Computed values

## wurtzite gallium nitride (P6$_3$mc, no. 186), substitutional arsenic on the nitrogen site, charge +1, 1 unpaired electron
GGA-PBEsol results
remark: rough, as its electronic state depends on the k-points
distance from As to Ga (the nearest Ga): 2.27 Å
distance from As to Ga (the 2nd to 4th nearest Ga): 2.27 Å